## CaAu<sub>2</sub>Zn<sub>3</sub> in P6/mmm, #191, 197Au Mössbauer spectrum
r2SCAN results
quadrupole splitting (QS) at the Au site: -1.09 mm/s
principal EFG component V<sub>zz</sub> at the Au site: -10.3 ×10²¹ V/m²
EFG asymmetry parameter η at the Au site: 0.00

## La<sub>4</sub>NiIr<sub>2</sub> in C2/m, #12, 193Ir Mössbauer spectrum
r2SCAN results
quadrupole splitting (QS) at the Ir site: -4.08 mm/s
principal EFG component V<sub>zz</sub> at the Ir site: -26.4 ×10²¹ V/m²
EFG asymmetry parameter η at the Ir site: 0.12

## AuTeO<sub>4</sub> in Cmmm, #65, 197Au Mössbauer spectrum
r2SCAN+rVV10 results
quadrupole splitting (QS) at the Au site: -0.90 mm/s
principal EFG component V<sub>zz</sub> at the Au site: -8.21 ×10²¹ V/m²
EFG asymmetry parameter η at the Au site: 0.47

## Mg<sub>2</sub>CoIrAs<sub>2</sub> in Ibam, #72, 193Ir Mössbauer spectrum
r2SCAN results
quadrupole splitting (QS) at the Ir site: 0.05 mm/s
principal EFG component V<sub>zz</sub> at the Ir site: 0.30 ×10²¹ V/m²
EFG asymmetry parameter η at the Ir site: 0.98

## Pd<sub>3</sub>Au<sub>2</sub>B in Immm, #71, 197Au Mössbauer spectrum
r2SCAN results
quadrupole splitting (QS) at the Au site: -0.16 mm/s
principal EFG component V<sub>zz</sub> at the Au site: -1.51 ×10²¹ V/m²
EFG asymmetry parameter η at the Au site: 0.26

## Sr<sub>2</sub>AuZn<sub>4</sub>Ga<sub>3</sub> in P-4m2, #115, 197Au Mössbauer spectrum
r2SCAN results
quadrupole splitting (QS) at the Au site: 1.31 mm/s
principal EFG component V<sub>zz</sub> at the Au site: 12.3 ×10²¹ V/m²
EFG asymmetry parameter η at the Au site: 0.00

## La8CoRhAu2 in P2/m, 197Au Mössbauer spectrum
r2SCAN results
quadrupole splitting (QS) at the Au site: -2.48 mm/s
principal EFG component V<sub>zz</sub> at the Au site: -23.3 ×10²¹ V/m²
EFG asymmetry parameter η at the Au site: 0.09

## ScMgAu2Zn2 in P-3m1, 197Au Mössbauer spectrum
r2SCAN results
quadrupole splitting (QS) at the Au site: 3.12 mm/s
principal EFG component V<sub>zz</sub> at the Au site: 29.4 ×10²¹ V/m²
EFG asymmetry parameter η at the Au site: 0.00